First-principles data

- otherwise H-covered Ge(110), reaction SiH2CH3* + H* → SiH2* + CH4(g) (elimination from an adsorbed fragment; the group's CH3 leaves with the other site's H) at two bonded surface atoms (Ge-SiH2CH3 and Ge-H), 1.36 nm² cell: transition-state theory on rev-vdW-DF2//r2SCAN+rVV10 (remark: not checked against measurements) log10 of the rate constant of crossing the barrier in s⁻¹ (from the start of the path, 300 °C) -6.9, log10 of the rate constant of crossing the barrier in s⁻¹ (from the start of the path, 400 °C) -3.9, log10 of the rate constant of crossing the barrier in s⁻¹ (from the start of the path, 500 °C) -1.7